Nb3MoS7Se [#160], neutral S vacancy (VS) (site 7 of 7), 36-atom supercell, elemental reference states / r2SCAN+SOC (remark: doubtful: it includes the strain energy of another functional's geometry) / ΔEf: 2.32 eV